Calculated properties

Al₃Hf₂W (space group R-3m, no. 166) was studied in SG4, where its formation energy equals -0.35 eV per atom.
Within LDA, AlNaP₂S₃Se₃ (space group P1, no. 1) (remark: doubtful: it includes the strain energy of another functional's geometry) is found to have a formation energy of -0.60 eV per atom.
Hf₃S₂Se₂Te₂ (space group C2/m, no. 12) was studied in r2SCAN+D3(BJ), where its formation energy equals -1.45 eV per atom.
Within PBEsol, GaBiSe4 (space group Cmmm) is found to have a formation energy of 0.00 eV per atom.
Within HSE06, CaGeIn (space group P6₃/mmc, no. 194) is found to have a formation energy of -0.33 eV per atom.
Within HSE06, ordered Ge₀.₇₅Sn₀.₂₅ (space group P3m1, no. 156) (remark: doubtful: it includes the strain energy of another functional's geometry) is found to have a formation energy of 0.07 eV per atom.
Within r2SCAN+D3(BJ), CaO₆Ta₂ (space group Imm2, no. 44) (remark: doubtful: it includes the strain energy of another functional's geometry) is found to have a formation energy of -3.23 eV per atom.
O₄TaTi (space group I4₁md, no. 109) was studied in r2SCAN, where its formation energy equals -3.15 eV per atom.
Within PET-MAD-S 1.6 (machine-learned potential), Al4Sn2TeS (space group I-4) is found to have a formation energy of -0.22 eV per atom.
Within HSE06, Ga3AlN2As2 (space group Pmm2) (remark: doubtful: it includes the strain energy of another functional's geometry) is found to have a formation energy of -0.27 eV per atom.
Within PBEsol, AgCdCuGeS₃Se (space group P1, no. 1) is found to have a formation energy of -0.37 eV per atom.
K3RbAg2Sb2 (space group Pm) was studied in PBEsol, where its formation energy equals -0.37 eV per atom.
YAlO2S (space group P4mm) was studied in LDA, where its formation energy equals -3.11 eV per atom.
cubic perovskite Cl₃CsMg was studied in BEEF-vdW, where its formation energy equals -2.10 eV per atom.
Ca₂O₃Zn (space group C2/m, no. 12) was studied in BEEF-vdW, where its formation energy equals -2.45 eV per atom.
Within r2SCAN, B₂Mo₂V (space group P4/mbm, no. 127) is found to have a formation energy of -0.62 eV per atom.